4H-SiC, substitutional Fe impurity at the C site, 4H, quasi-cubic C site (k), defect charge +1, 1 unpaired electron, Fe relaxed away from the site, vacancy–interstitial-like by DFT (r2SCAN) -> distance r(Fe–Si) to the 2 nearest Si atoms adjacent to Fe or to its site before relaxation 2.10 Å, spring constant for stretching between iron and each of the 2 closest silicon atoms adjacent to it or to its initial position 15.3 eV/Å², Fe–Si distance for the 3rd nearest Si atom among the neighbors of Fe and of its initial site 2.12 Å, radial force constant for the 3rd shortest Fe–Si contact (counting Si atoms neighbouring Fe or its unrelaxed site) 13.0 eV/Å², closest Fe···C contact distance among C atoms adjacent to Fe or to its site before relaxation 2.22 Å, longitudinal spring constant between iron and its nearest carbon atom among the neighbors of its relaxed and initial positions 3.5 eV/Å²